DFT results

The 237Np Mössbauer spectrum of NpTlRb2Se4 (P2/m, No. 10) was studied in r2SCAN+rVV10, where its neptunium isomer shift referenced to NpAl2 equals 6 mm/s.